RPBE ΔSCF on r2SCAN+rVV10 geometries gives a surface Ru atom (bonded to 2 H and 9 Ru; level with the adsorbate-free surface's top heavy atom; one of 3 alike) beside reacted Ta(NtBu)(NEt2)3 (turned into C16H40N4Ta (with H from the slab, with no bond to the surface)) on Ru(0001)-(1×1)-H with H in all fcc hollows (coverage 0.63 per nm²) (remark: its lab check passed, but had no case like this; other products may be lower) a binding energy of the Ru 3d5/2 photoemission line (zero at the Fermi level, calibrated using one measured line) of 279.72 eV and a XPS chemical shift of Ru 3d5/2 from the substrate component of -0.27 eV.